Simulation summary

r2SCAN with HSE06 band edges run on IrSi on InGaAs2(110) (remark: this method failed a lab check: a barrier's change between two contacts on one III–V crystal; this method failed a lab check: a barrier's change between two nitrides or other such compounds on Si or Ge) finished: φBn = -0.227 eV, φBp = 0.745 eV
r2SCAN+rVV10 with HSE06 band edges run on film of MgAl2Se4(0001) on cubic carbon(111) finished: valence band offset (MgAl2Se4 relative to C) = 0.00326 eV, conduction band offset (MgAl2Se4 relative to C) = -3.34 eV
r2SCAN+rVV10 with HSE06 band edges run on scandium niobate (110) with a copper(110) overlayer, lattice match 3 (remark: this method failed a lab check: a barrier's change between two metals on one substrate) finished: φBn = 0.765 eV, φBp = 4.37 eV
r2SCAN+rVV10 with HSE06 band edges run on film of xenon(110) on zinc tin arsenide (110) finished: valence band offset (Xe relative to ZnSnAs2) = -3.26 eV, conduction band offset (Xe relative to ZnSnAs2) = 3.06 eV
r2SCAN+rVV10 run on copper(001) on Mg-terminated potassium magnesium fluoride (001) finished: interfacial separation = 2.55 Å
r2SCAN+rVV10 run on aluminum(110) on zinc germanium arsenide (110) (remark: this method failed a lab check: work of separation) finished: separation work = 1.19 J/m2
r2SCAN+rVV10 with HSE06 band edges run on monolayer magnesium bromide stacked on monolayer MoSi2N4 (remark: this method failed a lab check: barrier for holes) finished: valence band offset (MoSi2N4 relative to MgBr2) = 2.10 eV
r2SCAN+rVV10 with HSE06 band edges run on film of zinc silicon arsenide (110) on PZT 50/50 (100) [perovskite (110)] finished: valence band offset (ZnSiAs2 relative to Pb2ZrTiO6) = 2.41 eV